When manganese replacing silicon in beta-Si3N4 (charge +1, spin 1, about Cs symmetry, nucleus: N with 1 Mn at 1.77 Å and 2 Si at 1.77 Å, 1.77 Å from the atom with the most spin) is calculated with PBEsol on HSE06 geometries, the isotropic hyperfine parameter A_iso of ¹⁴N is -2.83 MHz, the b(¹⁴N) in A∥ = a + 2b is -1.32 MHz, the e²Qq/h (¹⁴N) is -1.10 MHz and the Voronoi atomic spin population ρ is 0.068 electrons.